{"formula": "Ba3SiO5", "sg": "I4/mcm", "case": "Zn substituting for Si, 1 in 4", "xc": "DFT-PBEsol", "ΔE_sub [eV]": 8.38}
{"formula": "Hf2Zr2SSe7", "sg": "P3m1", "case": "As substituting for Se (site 2 of 7), 1 in 28", "xc": "rVV10", "ΔE_sub [eV]": 1.97}
{"formula": "CuSiO3", "sg": "Pmma", "case": "B on the Cu site, 1 in 8", "xc": "r2SCAN+rVV10", "remark": "not the ground state", "ΔE_sub [eV]": 0.24}
{"formula": "orthorhombic CaGe2O5", "case": "Mn on the Ca site, 1 in 4", "xc": "DFT (LDA)", "remark": "doubtful: it includes the strain energy of another functional's geometry", "ΔE_sub [eV]": 4.63}
{"formula": "BaMgF4", "sg": "Cmcm", "case": "Cu on the Mg site, 1 in 4", "xc": "PET-OMat-S (machine-learned potential)", "ΔE_sub [eV]": 5.98}
{"formula": "SrLaAsSe", "sg": "R3m", "case": "P on the Se site, 1 in 7", "xc": "BLYP", "remark": "doubtful: it includes the strain energy of another functional's geometry", "ΔE_sub [eV]": 2.47}
{"formula": "Cs2NaYbCl6", "sg": "Fm-3m", "case": "Ca substituting for Na, 1 in 4", "xc": "MACE-MPA-0 (machine-learned potential)", "ΔE_sub [eV]": -4.95}
{"formula": "Pb4Sn3S2Te5", "sg": "P1", "case": "Al on the Sn site (next to 3 S and 3 Te), 1 in 6", "xc": "PET-MAD-S 1.6 (machine-learned potential)", "ΔE_sub [eV]": -0.68}
{"formula": "AlB2-type ZrB2", "sg": "P6/mmm", "case": "Nb substituting for Zr, 1 in 8", "xc": "TM", "remark": "doubtful: it includes the strain energy of another functional's geometry", "ΔE_sub [eV]": 0.81}
{"formula": "stannite Cu2ZnSiTe4", "sg": "I-42m", "case": "Zr substituting for Zn, 1 in 5", "xc": "r2SCAN+D3(BJ)", "ΔE_sub [eV]": 0.60}
{"formula": "ZnIr2Se4", "sg": "I4_1/amd", "case": "P on the Se site, 1 in 16", "xc": "DFT (LDA)", "ΔE_sub [eV]": 0.06}
{"formula": "V2P", "sg": "Pnma", "case": "Mo on the vanadium site (13-fold site), 1 in 16", "xc": "DFT (r2SCAN)", "ΔE_sub [eV]": 0.71}
{"formula": "W6IrCo", "sg": "Pm-3", "case": "In on the Ir site, 1 in 4", "xc": "DFT-PBEsol", "ΔE_sub [eV]": 2.02}
{"formula": "YPd6Ga4", "sg": "P-6m2", "case": "Hg on the Ga site (9-fold site), 1 in 12", "xc": "DFT-PBEsol", "ΔE_sub [eV]": 2.06}
{"formula": "AcAlS3", "sg": "C2/m", "case": "Cl substituting for S (next to 2 Al), 1 in 18", "xc": "PET-OMat-S (machine-learned potential)", "ΔE_sub [eV]": -0.17}
{"formula": "ordered InP0.5Sb0.5", "sg": "Pm", "case": "Al on the In site (site 4 of 6), 1 in 12", "xc": "r2SCAN+rVV10", "ΔE_sub [eV]": -0.40}
{"formula": "ScInTe3", "sg": "Cc", "case": "Bi on the Te site (next to 1 In and 2 Sc), 1 in 18", "xc": "PET-OMat-S (machine-learned potential)", "remark": "doubtful: it includes the strain energy of another functional's geometry", "ΔE_sub [eV]": 1.76}
{"formula": "β1-Cu3Al", "sg": "Fm-3m", "case": "Mg substituting for Cu (next to 4 Al and 4 Cu), 1 in 24", "xc": "r2SCAN+rVV10", "ΔE_sub [eV]": 0.76}
{"formula": "La2IrAu3Ga4", "sg": "C222", "case": "Pt on the Au site (5-fold site), 1 in 9", "xc": "PET-OMAD-S (machine-learned potential)", "ΔE_sub [eV]": -0.74}
{"formula": "RuPdGaAl", "sg": "Pmmm", "case": "Zn on the Ga site, 1 in 8", "xc": "hybrid DFT (HSE06)", "ΔE_sub [eV]": 0.07}
{"formula": "ordered YAs0.75Sb0.25", "sg": "Cmmm", "case": "Te on the Sb site, 1 in 4", "xc": "DFT (r2SCAN)", "ΔE_sub [eV]": -1.06}
{"formula": "ordered SnS1.5Te0.5", "sg": "P1", "case": "Se on the Te site (site 1 of 2), 1 in 4", "xc": "DFT (LDA)", "remark": "doubtful: it includes the strain energy of another functional's geometry", "ΔE_sub [eV]": -0.44}
{"formula": "La3AlO", "sg": "Pm-3m", "case": "N on the O site, 1 in 8", "xc": "OFR2", "remark": "doubtful: it includes the strain energy of another functional's geometry", "ΔE_sub [eV]": 2.61}
{"formula": "Pt2CuAl", "sg": "P4/mmm", "case": "As on the Al site, 1 in 8", "xc": "DFT-PBEsol", "ΔE_sub [eV]": 2.62}